{"compound": "MnIrO4", "space_group": "P2/m", "method": "r2SCAN+rVV10", "remark": "doubtful", "shortest bond length from Mn to its first coordination sphere [angstrom]": 1.907, "distance from Mn to its farthest first-shell neighbor [angstrom]": 1.939}
{"compound": "Ti4Mn3Pd", "space_group": "P4/mmm", "system": "ε_[110] = -0.8%, uniaxial", "method": "r²SCAN", "remark": "doubtful: the cell may not be fully relaxed", "shortest bond length from Mn to its first coordination sphere [angstrom]": 2.583, "distance from Mn to its farthest first-shell neighbor [angstrom]": 2.680}